With rev-vdW-DF2, we obtain for trigonal Hf2Sc3N4 (space group P-3m1) an E_f of -1.8 eV atom⁻¹.
With r2SCAN, we obtain for hexagonal RuRe3Y2 (space group P63/mmc) an E_f of -0.3 eV atom⁻¹.
With r2SCAN, we obtain for ullmannite-type PdSbSe an E_f of -0.4 eV atom⁻¹.
Calculations on triclinic Ge3Te4 (space group P1) with r2SCAN yield an E_f of 0.0 eV atom⁻¹.
Calculations on PbFCl-type barium chlorofluoride with rev-vdW-DF2 yield an E_f of -3.5 eV atom⁻¹.
Calculations on tetragonal Ga2Ag6La (space group P4/mmm) with r2SCAN yield an E_f of -0.2 eV atom⁻¹.
Calculations on Sr2RuNbO6 (space group I4/m) with r2SCAN yield an E_f of -2.7 eV atom⁻¹.
Calculations on NaMnGe2O6 (space group C2/c) with r2SCAN yield an E_f of -1.9 eV atom⁻¹.
Calculations on hexagonal AlMgY (space group P-62m) with r2SCAN yield an E_f of -0.4 eV atom⁻¹.
With r2SCAN+U, we obtain for triclinic V2AgO6 (space group P-1) an E_f of -1.9 eV atom⁻¹.
With r2SCAN, we obtain for rhombohedral In10CaO16 (space group R3m) an E_f of -1.9 eV atom⁻¹.
Calculations on YSc2S4 (space group Cmcm) with r2SCAN yield an E_f of -2.3 eV atom⁻¹.